Computed values

| crystal | space group | case | method | remark | result | expt. |
|---|---|---|---|---|---|---|
| Mo | Im-3m | - | r2SCAN | - | density of states at the Fermi level 0.541 states/eV per atom; mean Fermi velocity ⟨vF⟩ 8.430 10⁵ m/s | - |
| Ta3CN2 | Amm2 | +0.8% uniaxial strain along [100] | PBEsol | doubtful: the average over energy may be far from the value at the Fermi level itself, and can even change the other way | electronic density of states near the Fermi level (within about 0.2 eV) 0.221 states/eV per atom | - |
| hexagonal Y2O2S | P-3m1 | +1% biaxial strain in the (11-20) plane | PBEsol | - | calculated Eg 2.74 eV | unstrained Y2O2S (P-3m1): band gap 4.7 eV |
| ordered In0.5Ga0.5Sb | P3m1 | (10-10)-plane biaxial strain: -1.2% | MACE-MPA-0 (machine-learned potential) | - | volume per atom 32.4 A^3/atom | - |
| Hf2SnO6 (hafnium tin oxide) | Immm | - | SevenNet-l3i5 (machine-learned potential) | - | ΔEf -2.76 eV per atom | - |
| PbCdS2 | R-3m | on the lattice of PbCdSe2 | TPSS | - | calculated Eg 1.10 eV | - |
| AgCu4NiSn2 | Pm | +0.8% biaxial strain in the (010) plane | PBEsol | - | electronic density of states near the Fermi level (within about 0.2 eV) 0.344 states/eV per atom; energy difference ΔE with respect to the unstrained lattice 0.692 meV atom⁻¹; average in-plane stress (σxx + σyy)/2 (tensile > 0) 1.230 GPa | - |
| W4VN5 | I4/m | - | PBE | - | electronic density of states near the Fermi level (within about 0.2 eV) 0.528 states/eV per atom; spin polarization P close to the Fermi level 55.46 %; largest on-site spin moment 1.656 μB | - |